Simulation summary

vdW-DF predicts that Zr3NbGa2C2 [P-3m1] (P-3m1 order with 17% unlike pairs) has a density of states within about 0.4 eV of the Fermi level of 0.382 states/eV per atom.

HSE06 predicts that Ru2VO6 [P-42_1m] has a density of states within about 0.4 eV of the Fermi level of 0.280 states/eV per atom.

HSE06 gives Ni12In3Sn [P4/mmm] a density of states within about 0.4 eV of the Fermi level of 0.285 states/eV per atom, a spin polarisation near the Fermi level of -1.14 % and a largest spin moment on one atom of 0.627 μB.

rVV10 predicts that C8H6N2O2Te4 [P-1] (-2% biaxial strain in the (010) plane) has a density of states within about 0.4 eV of the Fermi level of 0.098 states/eV per atom, an energy relative to the unstrained cell of 1.563 meV/atom and a mean in-plane stress, positive in tension of -0.914 GPa.

LAK predicts that Co5PdAl6 [Cmmm] has a density of states within about 0.4 eV of the Fermi level of 0.397 states/eV per atom, a spin polarisation near the Fermi level of 25.35 % and a largest spin moment on one atom of 0.883 μB.

PBEsol predicts that Ni2BiSbAs2 [P2_1] (on the lattice of Pt2BiSbAs2) has a density of states within about 0.4 eV of the Fermi level of 0.542 states/eV per atom.

SCAN+rVV10 gives NpBi2 [Cmce] a density of states within about 0.4 eV of the Fermi level of 2.618 states/eV per atom, a spin polarisation near the Fermi level of 82.45 % and a largest spin moment on one atom of 3.989 μB.

optPBE-vdW gives Mg6Rh8ZnCd [Cmmm] a density of states within about 0.4 eV of the Fermi level of 0.815 states/eV per atom.

PBEsol predicts that Mg2Sn5S5Se2 [R3m] has a density of states within about 0.4 eV of the Fermi level of 0.077 states/eV per atom.

PBEsol gives AuAg2Sn3 [P6_3/mmc] (on the lattice of AuCu2Sn3) a density of states within about 0.4 eV of the Fermi level of 0.307 states/eV per atom.

HSE06 predicts that MnFe8Pd2Ni [Pmm2] (-1.2% uniaxial strain along [001]) has a density of states within about 0.4 eV of the Fermi level of 0.335 states/eV per atom, a spin polarisation near the Fermi level of -48.40 % and a largest spin moment on one atom of 3.651 μB.

PBEsol predicts that ZnIrBr6 [R-3] has a density of states within about 0.4 eV of the Fermi level of 0.533 states/eV per atom.

LDA predicts that AgCrTeF2 [P4/mmm] (spins 120° spiral) has a density of states within about 0.4 eV of the Fermi level of 0.394 states/eV per atom and a largest spin moment on one atom of 2.643 μB.

r2SCAN gives Ti4NbMo3Fe4 [P2/m] (at 8 GPa) a density of states within about 0.4 eV of the Fermi level of 0.929 states/eV per atom.

r2SCAN gives Ni5Ge [Cmme] (spins alternating (110) planes) a density of states within about 0.4 eV of the Fermi level of 1.215 states/eV per atom, a largest spin moment on one atom of 0.348 μB and an energy relative to the ferromagnetic start of 8.90 meV per Ni atom.

r²SCAN+D3(BJ)-ATM predicts that WReS2Te2 [Cm] (at 4 GPa) has a density of states within about 0.4 eV of the Fermi level of 0.183 states/eV per atom.

r2SCAN predicts that Ir2Pd2CoNi3Si4 [Amm2] has a density of states within about 0.4 eV of the Fermi level of 0.503 states/eV per atom and an energy relative to the Fmm2 order of 3.982 meV/atom.

r2SCAN gives SrCaPtCuAl4 [P1] a density of states within about 0.4 eV of the Fermi level of 0.395 states/eV per atom and an energy relative to the Amm2 order of 2.848 meV/atom.

LDA gives Ag3AuIn8 [I4/m] (remark: doubtful) a density of states within about 0.4 eV of the Fermi level of 0.360 states/eV per atom.

SCAN+rVV10 gives Ga3B4N4P3 [R3m] (at 3 GPa) a density of states within about 0.4 eV of the Fermi level of 0.090 states/eV per atom.

PBEsol gives Pd7Ni2Sn2Sb [P-3m1] a density of states within about 0.4 eV of the Fermi level of 0.540 states/eV per atom.

r2SCAN gives ScAg2O4 [I41/a] (+1.5% uniaxial strain along [001]) (remark: doubtful: the average over energy may be far from the value at the Fermi level itself, and can even change the other way) a density of states within about 0.4 eV of the Fermi level of 0.510 states/eV per atom.

r2SCAN predicts that SrPtSn [P2_13] has a density of states within about 0.4 eV of the Fermi level of 0.355 states/eV per atom.

LDA+SOC gives In2AlAs3 [Cmcm] a density of states within about 0.4 eV of the Fermi level of 0.455 states/eV per atom.